Task: estimate the PET-OMAD-S (machine-learned potential) result for In4Al2P5Sb (Pm) (remark: without LO-TO splitting).
Answer: highest optical phonon frequency at Γ 417 cm⁻¹

Task: estimate the revTPSS result for CoNiSi2Ge2 (R-3m).
Answer: calculated electronic band gap 0.00 eV

Task: estimate the PBE result for Rb2NaFeSi2 (Ibam).
Answer: heat of formation 0.10 eV atom⁻¹

Task: estimate the revTPSS result for Sn2BiTaO6 (Pmm2).
Answer: calculated minimum direct band gap 1.663 eV